B33 ZrNi (Cmcm) by DFT (r2SCAN) (remark: metallic, and in good metals electrons carry most of the heat) → electronic part of the thermal conductivity at 300 K derived from the electrical resistivity via the W–F law 30 W/(m K), Pugh's ratio B/G 3.79, longitudinal wave velocity 5.14 km/s, transverse acoustic velocity 2.27 km/s, mean sound velocity vm 2.57 km/s, TD 300 K, minimum lattice thermal conductivity κ_min 0.83 W/(m K) [experiment: Debye temperature 270 K (CrB type)]
Ge1 Ti5 (No. 65) by DFT (r2SCAN) (remark: metallic, and in good metals electrons carry most of the heat) → electronic part of the thermal conductivity at 300 K derived from the electrical resistivity via the W–F law 10 W/(m K), Pugh's ratio B/G 2.23, longitudinal wave velocity 5.92 km/s, transverse acoustic velocity 3.14 km/s, mean sound velocity vm 3.51 km/s, TD 410 K, minimum lattice thermal conductivity κ_min 1.0 W/(m K)